DFT results

LaFe$_3$Ge$_2$ (space group P6$_3$/mmc) (spin-polarized, FM) was studied in r²SCAN, where its electronic density of states near the Fermi level (within about 0.4 eV) equals 0.635 states/eV per atom, its spin polarization near the Fermi level equals -25.75 % and its largest local spin magnetic moment μ$_{spin}$ equals 2.794 Bohr magnetons.